First-principles data

According to r²SCAN, orthorhombic Cu<sub>2</sub>SiS<sub>3</sub> in Cmc2<sub>1</sub> (remark: signs depend on the cell's orientation) has a piezo coefficient d15 of -0.9 pC/N, a piezo coefficient d24 of 1.5 pC/N, a piezo coefficient d31 of 0.2 pC/N, a piezo coefficient d32 of -1.0 pC/N and a piezo coefficient d33 of -0.4 pC/N.